First-principles data

According to r2SCAN meta-GGA, Ti₅Si₃ (I4/mcm) has an average Bader volume of Ti of 11.8 Å3 and an average Bader volume of Si of 21.3 Å3. At the HSE06 hybrid DFT level, IrLi₂Cl₆ (Pnnm) shows a calculated bandgap energy of 1.2 eV. At the r2SCAN+rVV10 level, HgCuSCl (Pmma) shows a modulus of the sulfur nuclear quadrupole coupling e²Qq/h of 15.7 MHz and a highest nuclear quadrupole resonance frequency of sulfur of 7.95 MHz. According to r2SCAN shifted to the HSE06 gap, SmPr₄N₅ (I4) has a RI (long-wavelength limit) of 3.39, an optical permittivity ε_opt of 11.5, an index of refraction at 589 nm of 2.99, a birefringence in the long-wavelength limit of 0.509, a Δn(589 nm) of 0.295 and a photon energy hν at the 1 per micron onset of direct absorption of 0.70 eV.